DFT results

clean (-111) face of HfO<sub>2</sub> in the monoclinic phase, Hf atom (bonded to 4 Cl, and to 2 O of the surface) of intact adsorbed HfCl4, coverage 0.76 per nm² / HSE06 ΔSCF on r²SCAN+rVV10 geometries (remark: not checked against measurements; partly dissociated, with a bond stretched by over 18%; less sure for a transition metal in a compound) / Hf 4f7/2 core-level shift with respect to Hf bound to 4 Cl atoms in gaseous HfCl<sub>4</sub>: -1.92 eV